- hydroxylated monoclinic ZrO2 (-111) facet with 4.5 μ-OH groups per nm², surface Zr atom (bonded to 6 O, and to O of the adsorbate; 1.5 Å below the adsorbate-free surface's top heavy atom) beside the adsorbed product of the step O-Zr(NEtMe)3* + H2O → O-Zr(NEtMe)2(OH)* + HNEtMe (earlier: Zr(NEtMe)4 binds at O-H and loses NEtMe as HNEtMe), coverage 0.75 per nm²: r2SCAN ΔSCF on r2SCAN+rVV10 geometries (remark: its lab check passed, but had no case like this; the product may have lower forms; less sure for a transition metal in a compound) Zr 3d5/2 binding energy shift relative to the substrate peak 0.00 eV, Zr 3d5/2 BE shift from the substrate line (initial-state part only) -0.09 eV, final-state contribution to the Zr 3d5/2 core-level shift relative to the substrate peak 0.09 eV